First-principles data

Within DFT (r2SCAN), the V_Zn^0 defect (site 3 of 7) in Mg1 S7 Te1 Zn7 (P1) (32-atom cell) is found to have a mean radial shift ⟨Δr⟩ of the defect's first neighbours (negative if inward) of -0.248 Å and a maximum change in position of a host atom of 0.911 Å. Al2 Au1 Zr2 (P4/mbm) was studied in r²SCAN-L, where its density of states N(E) averaged over approximately EF ± 0.2 eV equals 0.350 states/eV per atom. Ga1 Se1 Zr3 (Cmcm) was studied in hybrid DFT (HSE06), where its computed bandgap equals 0.0 eV. Mg4Ag5Zn (P4/mmm) was studied in r²SCAN+SOC, where its density of states N(E) averaged over approximately EF ± 0.2 eV equals 0.248 states/eV per atom.